DFT results

At the hybrid DFT (HSE06) level, the (10-10) surface of Y2Zn6Ge3 [P-62m] (19.4 Å film) shows a DOS within ~0.2 eV of E_F of 0.238 states/eV per atom.
According to DFT (r2SCAN), Sb_Si (site 3 of 5) in Si5C [P2/m] (substituted fraction x = 1/20) has a cell length a of 6.318 angstrom, a length of lattice vector b of 3.648 angstrom, a unit cell dimension c of 8.802 angstrom, an average of the 4 shortest interatomic distances from the doping site of 2.527 angstrom and a change in average atomic volume of 2.232 %.
At the DFT (PBEsol) level, the (100) CaGeO3 perovskite surface [Pnma] (5.3 Å thick) shows an E_surf of 0.95 J/m^2.
According to hybrid DFT (HSE06), H_i^0 in Na2TlBiI6 [R3] (30-atom supercell) (remark: doubtful) has a calculated widest gap in the density of states around E_F of 1.358 eV.
According to TASK, Nb_Te^0 (site 2 of 3) in HfNbSeTe3 [Pm] (24-atom supercell) has a DOS within ~0.4 eV of E_F of 0.370 states/eV per atom.
At the PET-OMAD-S (machine-learned potential) level, Sb_Ge in CaAu2Ge2 [I4/mmm] (substituted fraction x = 1/10) shows a ΔE_sub of 0.22 eV.
At the MS0 level, W3Se2S3Te [Cm] (remark: doubtful: it includes the strain energy of another functional's geometry) shows a formation enthalpy of -0.54 eV/atom.
According to DFT-LDA, As_Mo^0 (site 1 of 2) in K2Mo3As3 [P-6m2] (32-atom supercell) has a DOS within ~0.4 eV of E_F of 0.521 states/eV per atom.